formula, symmetry, system, method, remark, result, observed
WO₃, Cc, -, HSE06, -, computed E_g 2.36 eV, WO3 (P21/c): band gap 2.76 eV
Co₂NiSi₃, P3̄m1, "(101̄0)-oriented surface, 13.5 Å film", HSE06, doubtful: it includes the strain energy of another functional's geometry, γ_surf 1.38 J m⁻², -